Calculated properties

crystal	space group	system	functional	remark	result	measured
cubic Zr	Fm-3m	-	r²SCAN	-	bulk modulus 90 GPa	Zr (P63/mmc): bulk modulus = 89.2 GPa
trigonal C8PbSi7	P3m1	+1.5% [0001] uniaxial strain	HSEsol	-	calculated band gap 0.69 eV	-
rhombohedral O3TiV	R3c	-	PBE	not the ground state	net magnetic moment 0.33 μB per atom	-
tetragonal MoN3Zr2	I4/mmm	-	r²SCAN	-	volume 11.5 Å³ per atom	-